Computed values

A neutral Si interstitial in Sc2Pt3CuSi4 [P-4m2] (40-atom cell, from the pure elements) was studied in OFR2 (remark: doubtful: it includes the strain energy of another functional's geometry), where its energy of formation equals 2.2 eV.
Within PBEsol, the (001) surface of CsClF2 [Pnnm] (slab thickness = 9.7 Å) is found to have an IP of 6.5 eV.
The (110) surface of AlZnY2 [Fm-3m] (slab thickness = 5.0 Å) was studied in HISS, where its density of states N(E) averaged over approximately E_F ± 0.2 eV equals 0.739 states/eV per atom.
Within HSE06+D3, a two-dimensional (2D) nanosheet of ordered In0.5Ga0.5Se [Pmm2] (2L) is found to have an electron affinity of 4.0 eV.
The (110) surface of BeMgSe2 [I-42d] (slab thickness = 6.0 Å) was studied in HSE06, where its mean NN distance equals 2.252 Å, its film thickness (nucleus to nucleus) equals 4.500 Å and its shortest interatomic contact equals 2.128 Å.
Ca6Mg2O [Fm-3m] was studied in r2SCAN, where its lattice constant a equals 10.24 Å, its density equals 1.886 g/cm^3, its mean NN distance equals 2.720 Å and its shortest interatomic contact equals 2.462 Å.
Within r2SCAN+rVV10, Fe substituting for Ir in MgScIrNi [F-43m] (1 in 8) is found to have a density of states N(E) averaged over approximately E_F ± 0.4 eV of 0.434 states/eV per atom.
The (110) surface of YMnAu4 [P4/mmm] (7.5 Å film) was studied in HSE06, where its net magnetic moment μ equals 0.8 μ_B/atom.